Simulation summary

| Formula | Symmetry | Functional | Result |
|---|---|---|---|
| Rb2SiTe4Zn | I-42m | r2SCAN+rVV10 shifted to the HSE06 gap | refractive index at long wavelengths 2.49; electronic permittivity 6.20; refractive index at 589 nm 2.74; birefringence at long wavelengths 0.260; birefringence at 589 nm 0.326; onset of direct absorption at 1 per μm 2.51 eV |
| RbCrP2S7 | C2 | r2SCAN | energy above hull 0.0 meV/atom; cohesive energy 3.61 eV/atom; density 2.58 g/cm³ |